Simulation summary

low-density amorphous structure of InGaZnO$_4$ at 4.75 grams per cubic centimetre, O atom (bonded to 1 Ga and 2 Zn; 3.56 Å from the defect) at an O vacancy (charge +2; the missing O was bonded to 1 In and 3 Zn; nearest metals In at 2.0 Å, Zn at 2.0 Å, Zn at 2.3 Å, Zn at 3.1 Å and Zn at 3.2 Å) by LAK on r2SCAN geometries (remark: such values missed their lab check; a learned potential made the glass) → quadrupole coupling C_Q of ¹⁷O 4.18 MHz